Calculated properties

## tetragonal Cu₂InGaS₄ (I-4, tetragonal), ε_[110] = -0.75%, uniaxial
DD-RSH-CAM results
calculated minimum vertical band gap: 2.240 eV